| Crystal | Space group | System | Functional | Defect formation enthalpy ΔH_f [eV] |
|---|---|---|---|---|
| tetragonal intermetallic Pd12Sn3Bi | P4/mmm, no. 123 | neutral tin on the palladium site (Sn(Pd)) (site 4 of 5), 32-atom cell, μ_i = μ_i(pure element) | r2SCAN meta-GGA | 1.3 |